Computed values

Q: What does ωB97X-D3(BJ) give for gaseous MePO3H2⁺ (doublet, cation of: methylphosphonic acid)?
A: The Hirshfeld spin population of each OH fragment is 0.05 and the Hirshfeld ρ_spin(O not bonded to H) is 0.86.